Simulation summary

Q: What does PBEsol on HSE06 geometries give for a sodium–sodium defect pair (Na_Sr–Na_Sr) in antiferrodistortive STO (charge -1, spin 1/2, about C1 symmetry, nucleus: Na with 8 O at 2.54 to 2.85 Å, part of the defect, 2.83 Å from the atom with the most spin) (remark: this charge is never the stable one; some of the distortion may be the host's own; the isotropic part lacks core polarization)?
A: The isotropic ²³Na hyperfine coupling a is -1.29 MHz and the axial ²³Na hyperfine coupling b (A∥ = a + 2b) is 0.45 MHz.